{"compound": "PtPaSi", "space_group": "P3̄m1", "method": "r2SCAN", "theoretical bandgap energy [eV]": 0.00}
{"compound": "Eu₂IBrF₂", "space_group": "P4mm", "method": "r2SCAN+rVV10", "formation energy [eV atom⁻¹]": -3.19}